Computed values

Within PBEsol+DMFT, rock-salt NbC (Fm-3m) (-1.6% biaxial strain in the (110) plane) is found to have a largest lasting magnetic moment of any d shell in the paramagnetic regime of 0.071 Bohr magnetons, a largest instantaneous d-shell magnetic moment of 1.652 Bohr magnetons and a quasiparticle mass enhancement factor m*/mb of 1.054.
Within DFT-r2SCAN, In4Sn4Bi3Sb (P-43m) is found to have a formation energy from the elements of 0.15 eV/atom.
rhombohedral CrMgO₆PbZn (R3) was studied in DFT-PBEsol, where its formation energy from the elements equals -1.70 eV/atom.
LaCoSi2 (Cmcm) was studied in SevenNet-0 (machine-learned potential), where its mean atomic volume equals 18.0 Å³ per atom.